DFT results

Crystal & Space group & Theory & Result \\
\hline
Mn$_2$Se$_6$V & C2/m & r²SCAN+rVV10 & size of the V NMR quadrupolar coupling C$_Q$ 4.51 MHz; highest pure quadrupole resonance frequency of vanadium 0.938 MHz \\
C$_2$H$_2$BF$_3$IN & P2$_1$/c & r²SCAN+rVV10 & size of the N NMR quadrupolar coupling C$_Q$ 1.20 MHz; highest pure quadrupole resonance frequency of nitrogen 0.928 MHz; V$_{zz}$(I) 141 ×10²¹ V/m²; electric field gradient asymmetry η at the iodine nucleus 0.06; size of the I NMR quadrupolar coupling C$_Q$ 2338 MHz; highest pure quadrupole resonance frequency of iodine 701 MHz \\
groatite (CaH$_2$Mn$_2$NaO$_{12}$P$_3$) & - & r²SCAN+U & size of the Ca NMR quadrupolar coupling C$_Q$ 2.28 MHz; highest pure quadrupole resonance frequency of calcium 0.489 MHz; V$_{zz}$(Mn) 2.15 ×10²¹ V/m²; electric field gradient asymmetry η at the manganese nucleus 0.59; size of the Mn NMR quadrupolar coupling C$_Q$ 17.1 MHz; highest pure quadrupole resonance frequency of manganese 4.85 MHz \\
HINa$_2$O$_4$ & Pmn2$_1$ & r²SCAN & size of the H NMR quadrupolar coupling C$_Q$ 0.306 MHz; highest pure quadrupole resonance frequency of hydrogen 0.233 MHz; V$_{zz}$(I) -52.4 ×10²¹ V/m²; electric field gradient asymmetry η at the iodine nucleus 0.03; size of the I NMR quadrupolar coupling C$_Q$ 871 MHz; highest pure quadrupole resonance frequency of iodine 261 MHz \\
ordered In$_{0.2}$Ga$_{0.6}$Al$_{0.2}$ & C2/m & r²SCAN & size of the Al NMR quadrupolar coupling C$_Q$ 4.06 MHz; highest pure quadrupole resonance frequency of aluminum 1.20 MHz \\
TlPaCl6 & R-3 & r²SCAN+rVV10 & size of the Cl NMR quadrupolar coupling C$_Q$ 8.21 MHz; highest pure quadrupole resonance frequency of chlorine 4.23 MHz \\
GaSc$_4$Zn & P2$_1$/m & r²SCAN & size of the Ga NMR quadrupolar coupling C$_Q$ 12.5 MHz; highest pure quadrupole resonance frequency of gallium 7.14 MHz \\
Br$_6$In$_2$KLa & R3 & r²SCAN+rVV10 & size of the La NMR quadrupolar coupling C$_Q$ 12.0 MHz; highest pure quadrupole resonance frequency of lanthanum 2.56 MHz \\
AlNNd$_2$O$_3$ & I4mm & r²SCAN & size of the N NMR quadrupolar coupling C$_Q$ 0.678 MHz; highest pure quadrupole resonance frequency of nitrogen 0.509 MHz \\
Ca$_3$Cl$_{12}$Cs$_4$Pu & Im$\bar{3}$m & r²SCAN+U & size of the Ca NMR quadrupolar coupling C$_Q$ 0.896 MHz; highest pure quadrupole resonance frequency of calcium 0.192 MHz \\
LaRuSn & Pnma & r²SCAN & size of the Ru NMR quadrupolar coupling C$_Q$ 174 MHz; highest pure quadrupole resonance frequency of ruthenium 50.8 MHz; V$_{zz}$(Sn) -9.24 ×10²¹ V/m²; electric field gradient asymmetry η at the tin nucleus 0.78 \\
MgP$_2$Pd$_5$Sr & P4/mmm & r²SCAN & size of the Mg NMR quadrupolar coupling C$_Q$ 0.666 MHz; highest pure quadrupole resonance frequency of magnesium 0.200 MHz; V$_{zz}$(P) 6.88 ×10²¹ V/m²; electric field gradient asymmetry η at the phosphorus nucleus 0.00 \\
C$_5$H$_4$BrNO & Pna2$_1$ & r²SCAN+rVV10 & size of the N NMR quadrupolar coupling C$_Q$ 3.95 MHz; highest pure quadrupole resonance frequency of nitrogen 3.03 MHz; V$_{zz}$(Br) 73.5 ×10²¹ V/m²; electric field gradient asymmetry η at the bromine nucleus 0.13; size of the Br NMR quadrupolar coupling C$_Q$ 549 MHz; highest pure quadrupole resonance frequency of bromine 275 MHz \\
CsCeMnO3 & Cmcm & r²SCAN+U & size of the Mn NMR quadrupolar coupling C$_Q$ 69.4 MHz; highest pure quadrupole resonance frequency of manganese 19.2 MHz \\
Ca$_2$HfO$_6$V & P2$_1$/c & r²SCAN+U & size of the Hf NMR quadrupolar coupling C$_Q$ 1165 MHz; highest pure quadrupole resonance frequency of hafnium 248 MHz; V$_{zz}$(V) 7.87 ×10²¹ V/m²; electric field gradient asymmetry η at the vanadium nucleus 0.10; size of the V NMR quadrupolar coupling C$_Q$ 9.90 MHz; highest pure quadrupole resonance frequency of vanadium 2.12 MHz \\
LiBi2IrO6 & P21/c & r²SCAN & size of the Bi NMR quadrupolar coupling C$_Q$ 280 MHz; highest pure quadrupole resonance frequency of bismuth 46.7 MHz \\
Ga$_4$Ir$_2$MgRu & R$\bar{3}$m & r²SCAN & size of the Ru NMR quadrupolar coupling C$_Q$ 13.0 MHz; highest pure quadrupole resonance frequency of ruthenium 3.89 MHz \\
Ag$_4$GaIn$_3$Sr$_2$ & P$\bar{4}$m2 & r²SCAN & size of the Ga NMR quadrupolar coupling C$_Q$ 14.0 MHz; highest pure quadrupole resonance frequency of gallium 6.99 MHz \\
Ti3MnRh2Al3 & P-62m & r²SCAN & size of the Mn NMR quadrupolar coupling C$_Q$ 20.2 MHz; highest pure quadrupole resonance frequency of manganese 6.07 MHz; V$_{zz}$(Rh) 4.02 ×10²¹ V/m²; electric field gradient asymmetry η at the rhodium nucleus 0.00; V$_{zz}$(Al) 1.08 ×10²¹ V/m²; electric field gradient asymmetry η at the aluminum nucleus 0.18 \\
AlCu$_2$La$_2$ & Immm & r²SCAN & size of the Cu NMR quadrupolar coupling C$_Q$ 24.9 MHz; highest pure quadrupole resonance frequency of copper 12.4 MHz; V$_{zz}$(Al) 0.18 ×10²¹ V/m²; electric field gradient asymmetry η at the aluminum nucleus 0.98; size of the Al NMR quadrupolar coupling C$_Q$ 0.655 MHz; highest pure quadrupole resonance frequency of aluminum 0.174 MHz \\
Cr4InGaN2 & P-6m2 & r²SCAN & size of the Ga NMR quadrupolar coupling C$_Q$ 53.5 MHz; highest pure quadrupole resonance frequency of gallium 26.9 MHz; V$_{zz}$(N) 0.59 ×10²¹ V/m²; electric field gradient asymmetry η at the nitrogen nucleus 0.18; size of the N NMR quadrupolar coupling C$_Q$ 0.291 MHz; highest pure quadrupole resonance frequency of nitrogen 0.231 MHz \\
CaMnO$_6$Te & P$\bar{3}$1c & r²SCAN+U & size of the O NMR quadrupolar coupling C$_Q$ 5.87 MHz; highest pure quadrupole resonance frequency of oxygen 1.57 MHz \\
Ga$_6$ScZn & Cmmm & r²SCAN & size of the Zn NMR quadrupolar coupling C$_Q$ 18.7 MHz; highest pure quadrupole resonance frequency of zinc 5.60 MHz \\
CaCsF$_6$Sc & Imma & r²SCAN & size of the Ca NMR quadrupolar coupling C$_Q$ 2.73 MHz; highest pure quadrupole resonance frequency of calcium 0.562 MHz; V$_{zz}$(Sc) 2.31 ×10²¹ V/m²; electric field gradient asymmetry η at the scandium nucleus 0.19; size of the Sc NMR quadrupolar coupling C$_Q$ 12.3 MHz; highest pure quadrupole resonance frequency of scandium 2.62 MHz \\
BRu$_2$SrZn$_2$ & P4/mmm & r²SCAN & size of the Ru NMR quadrupolar coupling C$_Q$ 154 MHz; highest pure quadrupole resonance frequency of ruthenium 43.7 MHz; V$_{zz}$(Zn) -0.82 ×10²¹ V/m²; electric field gradient asymmetry η at the zinc nucleus 0.00; size of the Zn NMR quadrupolar coupling C$_Q$ 2.42 MHz; highest pure quadrupole resonance frequency of zinc 0.726 MHz \\
Rb2Cu(SO4)2·6H2O & P21/c & r²SCAN+U & size of the Cu NMR quadrupolar coupling C$_Q$ 117 MHz; highest pure quadrupole resonance frequency of copper 62.1 MHz; V$_{zz}$(S) -0.84 ×10²¹ V/m²; electric field gradient asymmetry η at the sulfur nucleus 0.63; size of the S NMR quadrupolar coupling C$_Q$ 1.40 MHz; highest pure quadrupole resonance frequency of sulfur 0.747 MHz \\
CoErGa & Pnma & r²SCAN & size of the Ga NMR quadrupolar coupling C$_Q$ 20.7 MHz; highest pure quadrupole resonance frequency of gallium 10.4 MHz \\
La$_2$N$_2$Zn & I4/mmm & r²SCAN & size of the Zn NMR quadrupolar coupling C$_Q$ 26.5 MHz; highest pure quadrupole resonance frequency of zinc 7.94 MHz; V$_{zz}$(N) 4.32 ×10²¹ V/m²; electric field gradient asymmetry η at the nitrogen nucleus 0.00; size of the N NMR quadrupolar coupling C$_Q$ 2.14 MHz; highest pure quadrupole resonance frequency of nitrogen 1.60 MHz \\
B$_2$GaRh$_5$Zr$_2$ & P4/mbm & r²SCAN & size of the Ga NMR quadrupolar coupling C$_Q$ 12.1 MHz; highest pure quadrupole resonance frequency of gallium 6.05 MHz; V$_{zz}$(B) -0.35 ×10²¹ V/m²; electric field gradient asymmetry η at the boron nucleus 0.32; size of the B NMR quadrupolar coupling C$_Q$ 0.344 MHz; highest pure quadrupole resonance frequency of boron 0.175 MHz \\
Ag$_3$InSb$_4$Sr$_2$ & P$\bar{4}$m2 & r²SCAN+rVV10 & size of the In NMR quadrupolar coupling C$_Q$ 135 MHz; highest pure quadrupole resonance frequency of indium 22.5 MHz \\
La3ZnN & Pnma & r²SCAN+rVV10 & size of the N NMR quadrupolar coupling C$_Q$ 0.285 MHz; highest pure quadrupole resonance frequency of nitrogen 0.260 MHz \\
CuGaAl4 & I41/amd & r²SCAN & size of the Ga NMR quadrupolar coupling C$_Q$ 0.701 MHz; highest pure quadrupole resonance frequency of gallium 0.351 MHz; V$_{zz}$(Al) -1.36 ×10²¹ V/m²; electric field gradient asymmetry η at the aluminum nucleus 0.90; size of the Al NMR quadrupolar coupling C$_Q$ 4.81 MHz; highest pure quadrupole resonance frequency of aluminum 1.29 MHz \\